Computed values

According to r²SCAN, N on Al's site in wurtzite AlN [P63mc] (net spin 0 μB at charge 0 and 1 μB at charge -1, in a metastable form at charge 0) (remark: a lower electronic state was found; such values missed their lab check) has a Franck–Condon energy E_FC in final charge state 0, from the ground-state geometry of initial charge state -1 of 0.96 eV, an electron–phonon coupling strength (Huang–Rhys factor) in charge state 0, from the geometry of charge state -1 of 20, an accepting-mode phonon energy ħΩ for charge state 0, along the 0/-1 configuration coordinate of 41 meV, a Franck–Condon energy E_FC in final charge state -1, from the ground-state geometry of initial charge state 0 of 0.87 eV, an electron–phonon coupling strength (Huang–Rhys factor) in charge state -1, from the geometry of charge state 0 of 22 and an accepting-mode phonon energy ħΩ for charge state -1, along the 0/-1 configuration coordinate of 33 meV.